Computed values

* clean copper (111) surface, full inhibitor layer of iodoethane (bound by EtI → C2H5* + I*), 1.48 nm² cell, 2.7 molecules per nm²: r2SCAN+rVV10 mean interatomic distance of the C-Cu bonds to the surface 2.26 Å, average Bader charge on each molecule's largest adsorbed fragment -0.33 e, Δμ per cell vs. the uninhibited surface (positive for positive end outward) 0.63 e Å